DFT results

| Crystal | System | Functional | Remark | Result |
|---|---|---|---|---|
| the gas-phase ligand exchange Rh(CH2CHCH2)3 + Al(C2H5)3 → Rh(CH2CHCH2)2(C2H5) + Al(CH2CHCH2)(C2H5)2 | - | ωB97M-V//ωB97X-D3(BJ) | not checked against measurements | heat of reaction ΔH at 298 K 43.9 kJ mol⁻¹; reaction Gibbs energy Δ<sub>r</sub>G at 100 °C and 1 bar 42.4 kJ mol⁻¹; reaction Gibbs energy Δ<sub>r</sub>G at 200 °C and 1 bar 41.4 kJ mol⁻¹; reaction Gibbs energy Δ<sub>r</sub>G at 300 °C and 1 bar 40.4 kJ mol⁻¹; reaction Gibbs energy Δ<sub>r</sub>G at 400 °C and 1 bar 39.3 kJ mol⁻¹ |
| gas-phase reaction CHCCHCHCCH → CHCCHCHCC + H | - | RPBE//PBE0-D3(BJ) | not checked against measurements | ΔH<sub>rxn</sub> at 298 K 492.8 kJ mol⁻¹ |
| gas-phase reaction Al(Me-amd)(C2H5)2 → Al(Me-amd)(C2H5) + C2H5 | Me-amd: N,N'-dimethylacetamidinate | r²SCAN+rVV10//PBE0-D3(BJ) | not checked against measurements | ΔH<sub>rxn</sub> at 298 K 300.9 kJ mol⁻¹ |
| the gas-phase ligand exchange ScCl3 + AlI3 → ScCl2I + AlClI2 | - | PBE0-D3(BJ)//ωB97X-D3(BJ) | not checked against measurements | heat of reaction ΔH at 298 K 2.9 kJ mol⁻¹ |